First-principles data

## α-cristobalite SiO2(101) with 4.9 single silanols per nm², reaction O-H* + O-Sn(NMe2)3* → (O)2Sn(NMe2)2* + HNMe2 (later ligand exchange; following O-H* + Sn(NMe2)4 → O-Sn(NMe2)3* + HNMe2; the grafted Sn is bonded to one O of the surface), 1.63 nm² cell
r2SCAN+rVV10 results
remark: the saddle covers only a later part of the step; so low a frequency is only rough
lower bound on the transition state's imaginary frequency: 46 cm-1